Computed values

r²SCAN+rVV10 with HSE06 band edges run on ScSbSe3 (space group #11), Mg-on-Sc substitution (Mg_Sc), optimal growth conditions for forming the defect finished: ΔHf (EF = E_VBM + Eg/2) = -0.47 eV
r²SCAN+rVV10 with HSE06 band edges run on AlInTe3 (space group #9), Te-on-In antisite defect (Te_In) (remark: further charges may be stable) finished: (0/-) thermodynamic transition level above the valence band edge = 0.63 eV, (0/-) thermodynamic transition level below the conduction band edge = 0.98 eV, (-/2-) thermodynamic transition level above the valence band edge = 1.36 eV, (-/2-) thermodynamic transition level below the conduction band edge = 0.25 eV, (2-/3-) thermodynamic transition level above the valence band edge = 1.40 eV, (2-/3-) thermodynamic transition level below the conduction band edge = 0.20 eV
r²SCAN run on potassium germyl (KGeH3) (space group #11), electron trapped by its own lattice distortion (remark: no self-trapped carrier was found) finished: self-trapping energy = 0.00 eV
r²SCAN run on titanium(II) sulfide (TiS) (space group #187), dilute Al dopant (remark: it replaces Ti; with a chemical potential of -1.56 eV for the replaced atom) finished: solution energy relative to the elemental solute = 1.34 eV
r²SCAN with HSE06 band edges run on Mg6Se5S (space group #12), Se-on-S antisite defect (Se_S), optimal growth conditions for forming the defect finished: formation energy at the VBM for charge state +2 = 0.56 eV, formation energy at the VBM for charge state 0 = -0.05 eV
DD-RSH-CAM run on Ge3SeS2 (space group #11), H interstitial (H_i) finished: (+/-) thermodynamic transition level above the valence band edge = 0.49 eV, (+/-) thermodynamic transition level below the conduction band edge = 0.36 eV
r²SCAN+rVV10 run on In2AgAsS2 (space group #119), (100) face, In2AgAsS2 termination above In2AgAsS2 finished: E_surf = 0.63 J m⁻²
r²SCAN run on Pt2BaO6 (space group #162), (10-12) face, a half layer of BaO2 termination above O finished: sphere-integrated magnetic moment of the topmost platinum atoms = 0.31 μ_B
r²SCAN run on strontianite (strontium carbonate), (101) face, 2 O termination above SrC, from the bulk band edges finished: ionisation energy = 5.82 eV
r²SCAN run on Rh3Y7 (space group #186), (0001) face, a half layer of Y termination above 3 Rh finished: work function Φ = 3.08 eV
r²SCAN with HSE06 band edges run on AgIn(SO4)2 (space group C2/m), Ag on In's site (remark: further charges may be stable) finished: ZPL (e⁻ capture at q = -1) = 1.50 eV, relaxation energy E_rel (electron capture, initial charge -1) = 1.17 eV, mean phonon energy ħω for electron capture at q = -1 = 74 meV, Huang–Rhys factor (lower bound) for electron capture in the -1 charge state = 15.9, classical barrier for nonradiative electron capture in the -1 charge state = 0.02 eV
r²SCAN with HSE06 band edges run on Nb2O13Se4 (space group #7), H interstitial (H_i), optimal growth conditions for forming the defect finished: ΔHf (EF = E_VBM + Eg/2) = 0.39 eV
r²SCAN run on CuPdZrSi2 (space group #119), dilute Ta dopant (remark: it replaces Zr; with a chemical potential of -2.37 eV for the replaced atom) finished: solution energy relative to the elemental solute = -0.17 eV
r²SCAN+rVV10 with HSE06 band edges run on C15H12Br2N2O3 (space group #9), Cl-on-O substitution (Cl_O), site at 0.22 0.09 0.71, multiplicity 4, Wyckoff letter a finished: (+/0) thermodynamic transition level above the valence band edge = 1.71 eV, (+/0) thermodynamic transition level below the conduction band edge = 1.48 eV, (0/-) thermodynamic transition level above the valence band edge = 3.15 eV, (0/-) thermodynamic transition level below the conduction band edge = 0.04 eV
r²SCAN+rVV10 run on thallium tetrathiophosphate (Tl3PS4) (space group #62), (011) face, S termination above Tl, from the bulk band edges finished: ionisation energy = 5.52 eV
r²SCAN run on L12-ordered AgCu3, dilute La dopant (remark: it replaces Ag; with a chemical potential of 0.0 eV for the replaced atom) finished: solution energy relative to the elemental solute = 1.10 eV